Calculated properties

[r²SCAN+rVV10//rev-vdW-DF2] the reaction CH2CH* → CH2* + CH* on Rh(100) (remark: the same calculation in rev-vdW-DF2 missed its lab check): activation barrier relative to the adsorbed reactant = 1.09 eV